Comparing methods with experiment: density

icosahedral boron arsenide (B6As). Calculations give 3.61 g/cm³ with PBEsol, 3.59 g/cm³ with r2SCAN and 3.562 g/cm³ with PBE. Experiment gives 3.59 g/cm³ (boron carbide type, rhombohedral, 300 K, pycnometric) and 3.58 g/cm³ (rhombohedral).

epidote (Ca2FeAl2Si3O12(OH)). Calculations give 3.48 g/cm³ with r2SCAN+U. In the lab it is 3.4 g/cm³ (epidote), 3.43 g/cm³ (epidote, single crystal, natural, about 0.93 Fe3+ per formula), 3.44 g/cm³ (epidote) and 3.42 g/cm³ (epidote).

InN (F-43m). Calculations give 6.9 g/cm³ with PBEsol, 6.637 g/cm³ with PBE and 6.849 g/cm³ with r2SCAN. Measurements give 6.97 g/cm³ (cubic, X-ray).

H2SeO3 (P212121). Calculations give 3.27 g/cm³ with r2SCAN+rVV10 and 3.21 g/cm³ with r2SCAN+D4. In the lab it is 3.01 g/cm³ (single crystal) and 3004 kg/m³, or 3.004 g/cm³ (288 K).

CoF3 (R-3c). Calculations give 4.059 g/cm³ with PBE, 3.7 g/cm³ with HSE06 and 4.01 g/cm³ with r2SCAN. Experiment gives 3.88 g/cm³ (hexagonal), 3.89 g/cm³ (293 K) and 3.9 g/cm³.

rutile PdO2. Calculations give 7.14 g/cm³ with PBEsol, 7.16 g/cm³ with r2SCAN and 6.905 g/cm³ with PBE. In the lab it is 7.44 g/cm³ (rutile, powder, pycnometric).

Mo2BC (Cmcm). Calculations give 8.76 g/cm³ with PBEsol, 8.63 g/cm³ with r2SCAN and 8.56 g/cm³ with PBE. Experiment gives 8.74 g/cm³ (from unit cell).

KCrO3Cl (P21/c). Calculations give 2.55 g/cm³ with r2SCAN. Measurements give 2.497 g/cm³ (312 K) and 2.5 g/cm³.

alpha-KO2 (I4/mmm). Calculations give 2.22 g/cm³ with PBE. Experiment gives 2.14 g/cm³, 2.16 g/cm³ (298 K), 2.158 g/cm³ (293 K) and 2.1 g/cm³.

KSbF6 (Ia-3). Calculations give 3.63 g/cm³ with r2SCAN+rVV10 and 3.49 g/cm³ with r2SCAN. Measurements give 3.457 g/cm³ (cubic).

Sb2Se3 (Pnma). Calculations give 6.22 g/cm³ with HSE06+D3 and 6.052 g/cm³ with PBE+D3(BJ). In the lab it is 5.81 g/cm³ (300 K), 5.84 g/cm³ (orthorhombic) and 5.89 g/cm³ (orthorhombic, single crystal, 293 K).

pharmacolite (CaHAsO4·2H2O). Calculations give 2.84 g/cm³ with r2SCAN+rVV10. Measurements give 2.68 g/cm³ (pharmacolite, monoclinic), 2.6 g/cm³ (pharmacolite), 2.725 g/cm³ (pharmacolite, measured specific gravity) and 2.71 g/cm³ (pharmacolite, synthetic).